First-principles data

* Mn2RhPt2 [I4/mmm]: r2SCAN meta-GGA heat of formation -0.50 eV per atom
* tetragonal potassium cobalt vanadium fluoride K2CoVF6 [I4/mmm]: r2SCAN+rVV10 net magnetization 0.00 μB/atom
* LiScSi2O6 [C2/c]: AFQMC on the volume (against r2SCAN) auxiliary-field quantum Monte Carlo correction to the volume -0.7 %
* Bi2Ge2Te5 [P3m1]: r2SCAN+rVV10 atomic volume 31.2 Å³/atom